Calculated properties

According to GGA-PBE, a (100) slab of RuNi (C2/m, #12) (8.3 Å thin film) has a work function of 4.87 eV.